Calculated properties

aqueous conversion of [Zn(NO3)2(H2O)4] (octahedral, singlet, ligand bound by 2 O) to [Zn(NO3)2(H2O)3] (octahedral, singlet, ligand bound by 3 O), balanced by liquid water; ligand, in any protonation state: nitrate | ωB97M-V/SMD//B3LYP-D4 with no outer waters (remark: not checked against measurements) | change in standard Gibbs free energy at 25 °C: -0.5 kJ/mol